compound	symmetry	case	functional	remark	result
Co2IrNi	P4/mmm	-	GGA-PBEsol	-	compression modulus 243 GPa
Eu2O2Se	P-3m1	on the lattice of Eu2O2S	GGA-PBEsol	-	net spin moment 2.40 μ_B/atom
tetragonal CoFe₄Mn₃	No. 123	-	PET-OMat-S (machine-learned potential)	-	single-crystal elastic constant C44 129.4 GPa; Poisson's ratio (Hill) 0.170; longitudinal acoustic velocity (polycrystalline average) 5.096 km s⁻¹; isotropic aggregate V_S 3.215 km s⁻¹; Debye temperature (elastic) 472.9 K
tetragonal AgNiPd₄Sn₂	No. 129	-	TPSS	doubtful: it includes the strain energy of another functional's geometry	ΔH_f -0.41 eV per atom
rhombohedral CaCl₆GeIn₂	No. 146	-	r²SCAN	-	ΔH_f -1.43 eV per atom
tetragonal Rh₃Ru₅	No. 119	-	r²SCAN	-	mean atomic volume 13.6 Å^3/atom
blue gold (AuIn₂)	-	ε_biax = -1.5% in the (110) plane	HISS+SOC	doubtful	E_strained − E_unstrained 3.100 meV per atom
rhombohedral Br₂Cl₂CsY	No. 160	-	MACE-MPA-0 (machine-learned potential)	-	ΔH_f -2.09 eV per atom